Task: estimate the ωB97X-D3(BJ) result for gaseous B(PH3)⁻ (triplet, anion of: (phosphine)boron).
Answer: B–P distance 1.881 Å